Z-phase TaCrN (P4/nmm, tetragonal) / DFT (PBEsol) (remark: doubtful) / density of states N(E) averaged over approximately EF ± 0.4 eV: 0.341 states/eV per atom
SnMo4S3Se7 (P3m1) / rVV10 / density of states N(E) averaged over approximately EF ± 0.4 eV: 0.657 states/eV per atom / Voigt–Reuss–Hill shear modulus: 25.88 GPa / E_VRH: 65.03 GPa / elastic modulus C11: 123.1 GPa / elastic modulus C12: 21.31 GPa / elastic modulus C13: 23.78 GPa
SrCo2CuO4 (P4/mmm) / optB88-vdW+U / density of states N(E) averaged over approximately EF ± 0.4 eV: 0.089 states/eV per atom / spin polarization ratio near the Fermi energy: -33.75 % / largest local spin magnetic moment μ_spin: 2.728 Bohr magnetons
Pt8Pd3Au (C2/m, monoclinic) / DFT (PBEsol) / density of states N(E) averaged over approximately EF ± 0.4 eV: 1.448 states/eV per atom / Voigt–Reuss–Hill shear modulus: 65.54 GPa / E_VRH: 181.2 GPa / Γ-point frequency of the computational cell's topmost phonon branch: 215.8 1/cm / energy of mixing ΔE_mix (reference states: Pt2Pd and Pt2Au, both in space group I4/mmm): -1.260 meV atom⁻¹ / Poisson's ratio (Voigt–Reuss–Hill average): 0.382
Y2ScN2 (Cm, monoclinic) / DFT-LDA / density of states N(E) averaged over approximately EF ± 0.4 eV: 0.464 states/eV per atom
HfZrCrMo3 (R3m, rhombohedral) / DFT (r2SCAN) / density of states N(E) averaged over approximately EF ± 0.4 eV: 0.606 states/eV per atom / Γ-point frequency of the computational cell's topmost phonon branch: 332.8 1/cm / energy of mixing ΔE_mix (reference states: HfZrCr4 and HfZrMo4, both in space group F-43m): 14.59 meV atom⁻¹
Ta3VNb2Ru2 (Fmmm, orthorhombic) / DFT (PBEsol) / density of states N(E) averaged over approximately EF ± 0.4 eV: 0.614 states/eV per atom / Voigt–Reuss–Hill shear modulus: 99.46 GPa / E_VRH: 261.5 GPa / Γ-point frequency of the computational cell's topmost phonon branch: 276.1 1/cm / energy of mixing ΔE_mix (reference states: Ta2NbRu and V2NbRu, both in space group P4/mmm): 28.70 meV atom⁻¹ / Poisson's ratio (Voigt–Reuss–Hill average): 0.315
Y2Ag2Sn (P2/m, monoclinic) / DFT (r2SCAN) / density of states N(E) averaged over approximately EF ± 0.4 eV: 0.631 states/eV per atom / Γ-point frequency of the computational cell's topmost phonon branch: 180.7 1/cm
Ni9GaGe2 (P-3m1) / mBEEF / density of states N(E) averaged over approximately EF ± 0.4 eV: 0.545 states/eV per atom / spin polarization ratio near the Fermi energy: -36.89 % / largest local spin magnetic moment μ_spin: 0.227 Bohr magnetons
In3Pt2 (C2/m) / DFT (PBEsol) / density of states N(E) averaged over approximately EF ± 0.4 eV: 0.239 states/eV per atom / Γ-point frequency of the computational cell's topmost phonon branch: 188.3 1/cm
NiAl2 (Immm, orthorhombic) / hybrid DFT (HSE06) / density of states N(E) averaged over approximately EF ± 0.4 eV: 0.249 states/eV per atom / Γ-point frequency of the computational cell's topmost phonon branch: 417.1 1/cm
HfPtSe2Te2 (Cm, monoclinic) / HSE06+D3(BJ) / density of states N(E) averaged over approximately EF ± 0.4 eV: 0.135 states/eV per atom